Calculated properties

Crystal, Symmetry, System, Theory, Remark, Result
amorphous InGaZnO4 (a-InGaZnO4), -, "Zn atom (bonded to 5 O; 3.72 Å from the defect) at an O vacancy with one H 3.4 Å away (charge -1; as H on metal; the missing O was bonded to 3 In and 1 Ga; the metals nearest to the vacant site are Ga at 1.5 Å, Zn at 1.9 Å, Ga at 2.2 Å, Zn at 3.2 Å and Ga at 3.3 Å)", r²SCAN, "not checked against measurements; a learned potential made the glass; metals trap two of the electrons, and in HSE06 such forms are almost never as stable as charge +1; without the cell's charged background, about 0.2 eV higher per unit of positive charge; with the core hole its sign may differ", initial-state Zn 1s core-level binding energy shift relative to the Zn average in the defect-free film 0.07 eV; initial-state ΔBE(Zn 1s) vs. the same atom without the defect -0.18 eV
CuI adsorbed on the Al-terminated (001) face of θ-CuAl2 after copper preadsorption to 21.9 atoms per nm², -, slab cell with a surface area of 1.46 nm², r2SCAN+rVV10//rev-vdW-DF2, the same calculation in rev-vdW-DF2 missed its lab check on clean surfaces; the surface itself rearranges; the layer rearranges into a lower form than its reference; an adsorbed state may be short-lived; it may split as it lands; the layer has a lower arrangement that the search missed; the layer is metastable, adsorption energy ΔE_ads (exothermic negative) -4.12 eV
ZrSi2 (zirconium disilicide), "Cmcm, #63", substitutional yttrium on the zirconium site, PBEsol on r2SCAN geometries, not checked against measurements, solution energy of Y relative to bulk Y and bulk Zr 0.51 eV
rutile germanium dioxide, -, "substitutional molybdenum on the germanium site, charge 0, spin 1, about D2h symmetry, nucleus: Ge with 6 O at 1.86 to 1.92 Å, 2.92 Å from the atom with the most spin, mean of 2 alike", HSE, the isotropic part lacks core polarization, a_iso(⁷³Ge) -20.4 MHz; b(⁷³Ge) (hyperfine tensor with A∥ = a + 2b) -0.28 MHz
amorphous ZrB2 with one Zr atom replaced by Ag, -, average over sites, RPBE on r2SCAN geometries, not checked against measurements; a learned potential made the glass; some hops differ from the host atom's; sites were chosen for an easy hop of the host's atom, attractive interaction energy with a neighbouring Zr vacancy (negative if repulsive) 0.32 eV
amorphous In-Ga-Zn oxide (In:Ga:Zn = 4:1:1), -, "O atom (bonded to 2 In and 1 Ga; 3.04 Å from the defect) at an O vacancy holding one H (charge +1; as H on metal; the missing O was bonded to 3 In; nearest metals In at 2.1 Å, In at 2.3 Å, In at 2.5 Å, In at 3.1 Å and In at 3.2 Å)", r²SCAN, "not checked against measurements; a learned potential made the glass; without the cell's charged background, about 0.2 eV higher per unit of positive charge; with the core hole its sign may differ", initial-state O 1s core-level binding energy shift relative to the O average in the defect-free film 0.13 eV; initial-state ΔBE(O 1s) vs. the same atom without the defect 0.04 eV
"Hf(NMe2)4 adsorbed on hydroxylated MgO(111), with 13.1 bridging OH per nm²", -, "adsorbed without dissociation, 1.09/nm²", HSE06-D3//r2SCAN+rVV10, not checked against measurements, adsorbate binding energy Eb (more negative = stronger binding) -1.33 eV
solution-phase oxidation of the Ge-Ge linkage of GeH2(OH)-GeH3 (a molecular cluster representing germanium) by H2O2 together with F⁻ in water, -, "3 additional explicit water molecules, 1 M preassociated etchant, single-step oxidation", ωB97M-V/SMD//B3LYP-D4, this method missed its lab check; ωB97M-V's barriers for Ge and SiGe are far above those from measured etch rates, "overall free-energy barrier ΔG‡ (25 °C, largest climb from the reactants or any earlier minimum) 133.3 kJ/mol; common logarithm of the transition-state theory (TST) rate per bond per second with 1 molar pre-associated etchant at 25 °C -10.6"
zinc blende ZnS, "F-43m, #216", "V_Zn-mediated Ti_Zn diffusion, path: the lowest for long-range travel, charge 0", GGA-PBEsol, a rival form or path lies close; not checked against measurements, "minimum eigenvalue of ΔPij = Pij(saddle) − ⟨Pij(ground state)⟩, averaged over orientations, P being the elastic dipole tensor (positive for expansion) -2.0 eV; intermediate principal value of the saddle-point elastic dipole tensor relative to the orientation-averaged ground state (positive = expansive) 2.7 eV; maximum eigenvalue of the elastic dipole difference P_saddle − ⟨Pgs⟩, with ⟨ ⟩ the average over orientations (positive = expansive) 4.1 eV"
cubic BN (F-43m) with Se/(Se+N) = 6.25% (5.3×10²¹ cm⁻³), -, "periodically repeated neutral impurity with -43m point symmetry, at the pure host's r2SCAN lattice constants", r²SCAN, not checked against measurements, avg. NN bond length at the Se atom 1.851 Å; Se off-centering distance 0.00 Å; average first-nearest-neighbor (1NN) distance at the host site prior to substitution 1.563 Å
aqueous cleavage of the Si-O bond of Si(OSiH3)2(O⁻)-OSiH3 (a cluster model of SiO2 in an alkali) by HF2⁻, -, "3 additional explicit water molecules, 1 M etchant, associative mechanism", ωB97M-V/C-PCM//B3LYP-D4, this method missed its lab check; the change with temperature is unreliable; continuum solvation is poor at so high a charge, log10 of the per-bond transition state theory rate in s⁻¹ at 80 °C in 1 M etchant 5.4
TiSi2 (titanium disilicide), "Fddd, #70", V_Si–Ar complex, r2SCAN+rVV10 on rescaled r2SCAN geometries, "not checked against measurements; the small cell strains the interstitial, raising its energy", base-10 logarithm of the number of vacancies per host atom needed to bind half of the argon atoms at 100 °C -64.4; base-10 logarithm of the number of vacancies per host atom needed to bind half of the argon atoms at 400 °C -35.8; base-10 logarithm of the number of vacancies per host atom needed to bind half of the argon atoms at 800 °C -22.5
cubic yttrium oxide, -, "substitutional nickel on the yttrium site, charge -2, spin 1/2, on the Y site with 6 O at a mean 2.28 Å, about C1 symmetry, nucleus: O with 1 Ni at 2.01 Å and 3 Y at 2.22 to 2.31 Å, 2.01 Å from the atom with the most spin", DD-PBE0 on HSE06 geometries, -, ¹⁷O hyperfine coupling (Axx + Ayy + Azz)/3 -7.88 MHz; uniaxial hyperfine constant b of the oxygen-17 nucleus (A∥ = a + 2b) -2.56 MHz; ¹⁷O NQCC -2.07 MHz; Voronoi atomic spin population ρ 0.004 electrons
"uncharged 180° DW in SnS-type PbGeS2 monolayer (top sublayer Ge/S, bottom sublayer Pb/S)", -, "wall initially placed between two atomic rows, two walls per 10-cell supercell", r2SCAN+rVV10, "not checked against measurements; the wall may be at a saddle, and functionals differ widely", domain-wall energy per unit length (negative when stripes are favoured) 70.47 meV/Å; domain-wall width from the steepest row-to-row gradient 3.7 Å; peak polar displacement between the walls normalised to that of the uniformly polarised layer 1.06
reaction Ir(Me-amd)(CO)2* → Ir(Me-amd)(CO)* + CO* on Ir(111) precovered with 6.2 CH3 per nm², -, "1.61 nm² cell, Me-amd: N,N'-dimethylacetamidinate", harmonic transition-state theory on optB88-vdW//rev-vdW-DF2, "the same calculation in rev-vdW-DF2 missed its lab check on clean surfaces' barriers; may be too fast, as any rise to the separated fragments isn't counted", "log10(kf/s⁻¹) at 200 °C 10.1; log10(kf/s⁻¹) at 300 °C 10.7; log10(kf/s⁻¹) at 400 °C 11.2; log10 of the reactive sticking coefficient at 300 °C, neglecting site blocking by the layer 0.0"
"fluorinated w-ZnO(10-10), 11.9 F nm⁻²", -, "surface Zn atom (bonded to 2 F and O, and to C of the adsorbate; 1.2 Å below the adsorbate-free surface's top heavy atom) beside reacted AlMe2Cl (split into C2H6Al (on F, O and Zn) and Cl (on Zn)), surface concentration Γ = 0.75 nm⁻²", r2SCAN on r2SCAN+rVV10 geometries, "the surface is metastable, as it has a lower form; other products may be lower", "atoms-in-molecules (AIM) charge on Zn in the ground state 1.34 e; QTAIM charge of Zn in the presence of the core hole, including the hole's charge 1.91 e"
single Re atom on freestanding 1T-PtS2 monolayer with two S vacancies at nearest sites on opposite faces, -, "adsorption site, 46-atom periodic sheet", r2SCAN+rVV10, -, E_HOMO − E_vac (atom side) -5.82 eV; lowest unoccupied molecular orbital (LUMO) energy with respect to the vacuum on the atom's side of the sheet -4.86 eV
H_i near the a-La2O3/a-SiO2 interface, -, "distance to interface 1 = 4.0 Å, in a-La2O3, local coordination 1 La + 1 O at q = +1, 3 La at q = -1", r²SCAN, "one site in one model; a metastable level in HSE06; the H stays a proton, with its electrons on the stack's own atoms; a charge may be bound only by the small cell; the same calculation in HSE06 missed its lab check", "ε(+1/0) − E_VBM, a-La2O3 3.36 eV"
isolated Hf adatom on Ti(0001), -, -, RPBE, the same calculation in r2SCAN+rVV10 missed its lab check on metal adatoms, energy change on adsorbing an isolated atom on the surface (negative if bound) -4.860 eV
a single Al adatom on Rh(111) under 3% of biaxial tension, -, -, GGA-PBEsol, -, "shortest distance to an Rh atom at the most stable adsorption site 2.39 Å; elevation above the unadsorbed surface's outermost atom at the energetically lowest site 1.70 Å; Bader charge at the preferred adsorption site 1.25 e; abs(μ_spin) on the adatom (Hirshfeld, lowest site) 0.00 μ_B; energy of the hcp hollow relative to the fcc hollow -0.150 eV"
HF-mediated Al–As bond scission in the AlAs model cluster Al(OH)2(H2O)-AsH2 in water, -, "3 additional explicit water molecules, 1 M etchant, pathway in which the metal first binds the incoming group", ωB97M-V/C-PCM//B3LYP-D4, "this method missed its lab check; the change with temperature is unreliable; the metal has fewer neighbors than in many solids, so may react far more easily than its film; the metal may hold too few waters; ωB97M-V's barriers on metals are below measured ones", log10 of the per-bond transition state theory rate in s⁻¹ at 80 °C in 1 M etchant 4.2
amorphous In-Ga-Zn-O (In:Ga:Zn = 2:1:3), -, "O atom (neighbours Zn at 1.90 Å (which has 4 O), Zn at 1.98 Å (4 O), Zn at 2.00 Å (4 O), Ga at 2.11 Å (5 O)), pristine, quenched model 3, 1 eV broadening, energies calibrated against the measured ZnO peak", LAK with a full core hole on r2SCAN geometries, such values missed their lab check; a learned potential made the glass, O K-edge absorption threshold (taken at a cross-section of 0.25 Mb) 531.91 eV; center of mass of the O K-edge XAS spectrum between 528 and 548 eV 538.75 eV; O K-edge XANES peak energy (peak 1 of 3) 534.7 eV; O K-edge absorption peak energy (2nd of 3 peaks) 537.9 eV; energy of the 3rd of 3 absorption maxima at the oxygen K edge 544.0 eV
amorphous Al2O3 with one added Ta atom, -, "q = +1, EF = Eg/2 above the VBM, average of the lowest-energy sites of all cells", r²SCAN, not checked against measurements; a learned potential made the glass, E_sol (ref. bulk Ta) 3.01 eV; dissolution energy with respect to a free Ta atom -4.91 eV
reaction Cu(P(CH3)3)(Cp)* + O* → Cu(P(CH3)3)* + cyclo[CH(O)CHCHCHCH]* on Cu(111), -, -, harmonic transition-state theory on optB88-vdW//rev-vdW-DF2, "the same calculation in rev-vdW-DF2 missed its lab check on barriers; only an estimate, as no saddle converged", "common logarithm of the rate constant of the forward reaction in s⁻¹ per site, at 200 °C and unit coverages 7.5; common logarithm of the rate constant of the forward reaction in s⁻¹ per site, at 300 °C and unit coverages 8.3; common logarithm of the rate constant of the forward reaction in s⁻¹ per site, at 400 °C and unit coverages 8.9; base-10 logarithm of the per-site reverse rate constant in s⁻¹ at 300 °C and unit coverages 13.0"
"H2O* dissociation to OH* + H* on the Si-terminated (011) surface of MnP-type RhSi, axes ordered b < a < c, with a precoverage of 12.6 Si per nm²", -, slab cell with a surface area of 1.58 nm², optB88-vdW//rev-vdW-DF2, "not checked against measurements; the surface itself rearranges; the layer rearranges into a higher form than its reference, and a lower one may exist; the search may have missed a lower arrangement of the layer", reaction energy at infinite separation of the adsorbed species -1.13 eV
amorphous La2O3 with one added Zn atom, -, "q = +1, EF = Eg/2 above the VBM, average of the lowest-energy sites of all cells", r²SCAN, not checked against measurements; a learned potential made the glass; charge or spin leaves the guest in some cells; the glass settled further in some cells, E_sol (ref. bulk Zn) 0.59 eV; dissolution energy with respect to a free Zn atom -0.88 eV
(0001)-oriented β-Si3N4 with 6.0 NH2 and 6.0 NH surface species per nm², -, "band of the Si-N stretch of NH2 bonded to Hf and Si (3 modes per cell) at the reacting site after the step N-H* + HfI4 → N-HfI3* + HI, 1.5 nm² per periodic cell", rev-vdW-DF2, the product may have lower forms, mean length of the bonds involved in the stretch 1.769 Å
α-cristobalite SiO2(101) with a single-silanol density of 4.9 nm⁻², -, "reaction O-SiH(NMe2)2* + OH → O-SiH(NMe2)(OH)* + NMe2 (ligand's substitution by a radical; following O-H* + SiH(NMe2)3 → O-SiH(NMe2)2* + HNMe2; the grafted Si is bonded to one O of the surface), A_cell = 1.63 nm²", r2SCAN+rVV10, -, "vacuum-aligned highest occupied eigenvalue of the slab in the final state without any gas-phase product -6.15 eV; vacuum-aligned lowest empty level of the slab after reaction and purge of any gaseous product -1.13 eV; shift in the cell's dipole toward the vacuum after the step and purge of any gaseous product, referenced to the pre-step surface -0.10 e Å"
α-Al2O3, R-3c, "C on O's site next to Si on Al's site, charge 0, spin 1/2, about C1 symmetry, nucleus: Si with 5 O at 1.79 to 1.99 Å and 1 C at 1.80 Å, part of the defect, 1.8 Å from the atom with the most spin", PBEsol on HSE06 geometries, -, Voronoi atomic spin population ρ 0.013 electrons
amorphous In-Ga-Zn-O (In:Ga:Zn = 5:1:6), -, "O atom (of a hydroxyl; neighbours Zn at 2.07 Å (which has 4 O), In at 2.22 Å (6 O), In at 2.35 Å (6 O); H at 1.016 Å; 1.02 Å from the defect) at interstitial H (charge -1; as a hydroxyl; nearest metals Zn at 2.2 Å, Zn at 2.4 Å, In at 2.5 Å, Zn at 2.7 Å and In at 2.7 Å)", LAK ΔSCF on r2SCAN geometries, "a learned potential made the glass; it may ionize in a larger cell; metals trap two of the electrons, and in HSE06 such forms are almost never as stable as charge +1; without the cell's charged background, about 0.2 eV higher per unit of positive charge", O 1s core-level shift (CLS) from the mean O binding energy in the pristine film 1.22 eV
zinc blende SiGe, "F-43m, #216", "substitutional cadmium on the silicon site, an ordered alloy, charge 0, spin 1, about C3v symmetry, nucleus: Cd with 4 Ge at 2.50 to 2.60 Å, part of the defect, 2.6 Å from the atom with the most spin", HSE, the ground state is unsure; probably depends on the cell's size; the isotropic part lacks core polarization, ¹¹¹Cd isotropic hyperfine coupling constant 125 MHz; axial hyperfine parameter b of ¹¹¹Cd (defined by A∥ = a + 2b) 29.6 MHz
m-hafnium oxide, -, "substitutional titanium on the hafnium site paired with substitutional fluorine on the oxygen site, charge -1, spin 1, on the O site with 3 Hf at a mean 2.08 Å, about C1 symmetry, nucleus: O with 3 Hf at 2.09 to 2.21 Å and 1 Ti at 2.24 Å, 2.24 Å from the atom with the most spin", HSE, -, ¹⁷O hyperfine coupling (Axx + Ayy + Azz)/3 1.18 MHz; uniaxial hyperfine constant b of the oxygen-17 nucleus (A∥ = a + 2b) -1.26 MHz; ¹⁷O NQCC 0.32 MHz; electric field gradient asymmetry parameter 0.78; Voronoi atomic spin population ρ 0.040 electrons; spin-up minus spin-down p occupation in the atom's PAW sphere 0.005 electrons